Simulation summary

Within PBEsol, a two-dimensional crystal of tin(IV) selenide (SnSe<sub>2</sub>) is found to have an ionization energy of 5.97 eV.
orthorhombic Nb<sub>2</sub>OC [Imm2, no. 44] was studied in r²SCAN, where its calculated gap between filled and empty levels equals 0.149 eV.
A neutral native I interstitial in rhombohedral NiBrI [R3m, no. 160] (simulation box of 24 atoms) was studied in rev-vdW-DF2 (remark: doubtful: the moment doesn't fit the electron count, so bands are partly filled on this k-mesh), where its net spin moment of the cell equals 2.076 μB and its largest spin moment on one atom equals 1.197 μB.
A neutral Te vacancy in a sheet of Hf3S2Se2Te2 (27-atom cell) was studied in PBEsol, where its height between the outermost atoms equals 3.925 Å, its mean outward shift of the defect site's first shell of neighbours equals 0.291 Å and its largest shift of a host atom equals 0.306 Å.